DFT-HSE06 run on wurtzite aluminum nitride (No. 186), Hf–Ti complex (Hf_Al–Ti_Al), charge 0, spin 1, about C1 symmetry, nucleus: Ti with 4 N at 1.99 to 2.11 Å, part of the defect and with the most spin (remark: not checked against measurements) finished: nuclear quadrupole coupling constant CQ of ⁴⁷Ti = -37.2 MHz, asymmetry parameter η = 0.59
DFT-HSE06 run on Al4Sb3As (No. 215), Ni substituting for Al, an ordered alloy finished: shortest Ni–As bond length, q = 0 = 2.41 Å, off-centre displacement of the Ni atom at charge 0 = 0.21 Å, shortest Ni–As bond length, q = -1 = 2.42 Å, off-centre displacement of the Ni atom at charge -1 = 0.15 Å, shortest Ni–As bond length, q = -2 = 2.38 Å, off-centre displacement of the Ni atom at charge -2 = 0.12 Å
DFT-r2SCAN run on amorphous indium gallium zinc oxide with an atomic ratio of In:Ga:Zn = 10:1:1, O atom (bonded to 3 In; 2.96 Å from the defect) at an O vacancy holding one H (charge +1; as H on metal; the missing O was bonded to 3 In and 1 Ga; nearest metals Ga at 1.9 Å, In at 2.3 Å, In at 2.5 Å, In at 2.8 Å and In at 3.5 Å) (remark: such values missed their lab check; a learned potential made the glass) finished: ¹⁷O C_Q = 4.01 MHz, electric field gradient asymmetry parameter = 0.67
DFT-PBEsol run on amorphous-phase Ti72C18N10, melt-quenched (remark: a learned potential made the glass) finished: DOS at EF = 0.90 states/(eV atom)
HSE06 on r²SCAN geometries run on In2O3 in the amorphous state, O atom (bonded to 4 In; 3.07 Å from the defect) at an O vacancy with one H 3.3 Å away (charge -1; as H on metal; the missing O was bonded to 3 In; the metals nearest to the vacant site are In at 1.4 Å, In at 1.9 Å, In at 2.3 Å, In at 3.1 Å and In at 3.8 Å) (remark: such values missed their lab check; a learned potential made the glass; metals trap two of the electrons, and in HSE06 such forms are almost never as stable as charge +1) finished: ¹⁷O C_Q = 2.96 MHz
RPBE ΔSCF on r²SCAN+rVV10 geometries run on Mo(110), with half a layer of O in threefold hollows (2×1), C atom (in C12H27HfO3; bonded to O and 3 C; one of 3 alike) of reacted Hf(OtBu)4 (split into C12H27HfO3 (on O) and C4H9O (on Mo)), coverage 0.55 per nm² (remark: its lab check passed, but had no case like this; other products may be lower) finished: binding energy of the C 1s photoemission line (zero at the Fermi level, calibrated using one measured line) = 286.34 eV
DFT-HSE06 run on α-alumina, Cl–Zr complex (Cl_O–Zr_Al), in its lowest form at each charge (remark: the spin is unsure; not checked against measurements) finished: (+/0) charge transition level above the VBM = 6.64 eV, pressure derivative of the (+1/0) level position above the valence-band maximum = 13 meV/GPa, linear pressure coefficient of E_CBM − ε(+1/0) = 39 meV/GPa
rev-vdW-DF2 run on unmodified RuAl (110) surface, ordered monolayer of the thiol C11H24OS (R-SH → RS* + ½ H2, R = 11-hydroxyundecyl), 3.99 molecules per nm², 1 per cell (remark: this kind of calculation missed its lab check; r2SCAN+rVV10's magnetism here may be an artefact; such changes were mostly too negative) finished: ΔWF upon coating = -1.18 eV
PBEsol on r²SCAN geometries run on interstitial B in amorphous W50Si20N30, relaxed from the largest voids, mean over sites (remark: the same calculation in r2SCAN missed its lab check; a learned potential made the glass; the glass settled further at some sites; some hops end in hardly any well; single hops understate the barrier to diffusion) finished: minimum single-hop barrier = 0.97 eV, E_sol(TS) of the lowest-barrier hop, ref. bulk B = 0.91 eV
r²SCAN+rVV10 run on metal-ferroelectric-metal stack of (001)-oriented P4mm PbTiO3 and Ag(001) electrodes at zero bias, 16 cation planes thick, ending in TiO2 below and PbO above, fcc Ag strained to fit the film, abrupt single-domain model, polarized toward the top interface (remark: not checked against measurements; the electrode is strained by up to 5.0%; a band edge is near the Fermi level in r2SCAN+rVV10, so carriers may spill into the film) finished: mid-film out-of-plane polarization as a fraction of the bulk value = 84 %
r²SCAN+rVV10 run on Pca2₁ HfO2 with 12.5% Ce on the cation sites, clamped to the polar phase's (001) plane at -2% biaxial strain, in its own lowest orientation, one quasi-random Hf28Ce4O64 cell finished: volume per cation site = 34.01 Å3, average in-plane normal stress, (σ1 + σ2)/2, tension positive = -1.5 GPa
rev-vdW-DF2 run on hydroxylated rutile SnO2(110), with 4.7 terminal OH and 4.7 bridging OH per nm², ordered monolayer of the silanetriol C10H7F17O3Si (O-H* + R-Si(OH)3 → O-Si(OH)2R* + H2O, R = 1H,1H,2H,2H-perfluorodecyl), 2.33 molecules per nm², 1 per cell (remark: this kind of calculation missed its lab check; sensitive to the slab's thickness; such tilts were far too large; the silanes aren't cross-linked) finished: off-normal tilt of the molecular chains = 51 °